DFT results

According to DFT-r2SCAN, NiPd4Ag2 (Cmmm) has a states at the Fermi level of 0.55 per eV per atom.
According to DFT-r2SCAN, MgCoAl5 (P4/mmm) has a states at the Fermi level of 0.35 per eV per atom.